Simulation summary

HSE06 on r2SCAN geometries predicts that an O atom (bonded to 3 In and 1 Zn; 2.85 Å from the defect) at interstitial H (charge -1; as H on metal; nearest metals Zn at 1.6 Å, Zn at 1.8 Å, Ga at 2.8 Å, Ga at 3.0 Å and In at 3.1 Å) in amorphous InGaZnO4 (cooled at 3 K/ps) (remark: such values missed their lab check; a learned potential made the glass; usually not the lowest form at this charge) has an electric quadrupole coupling constant C_Q of the O-17 nucleus of 1.85 MHz.